At the DFT-HSE06 level, KAg2YBr6 [R3] shows a theoretical direct gap E_g^dir of 3.45 eV and a theoretical energy gap including spin-orbit interaction of 3.40 eV. According to DFT-HSE06, YHoK2Se4 [P2/m, no. 10] (remark: 4f levels left out) has a theoretical direct gap E_g^dir of 2.74 eV. At the DFT-HSE06 level, AgCaCl3 [C2/m, no. 12] shows a theoretical direct gap E_g^dir of 4.70 eV and a theoretical energy gap including spin-orbit interaction of 4.64 eV. At the DFT-HSE06 level, Sc5CsS8 [C2/m, no. 12] shows a theoretical direct gap E_g^dir of 2.71 eV and a theoretical energy gap including spin-orbit interaction of 2.53 eV.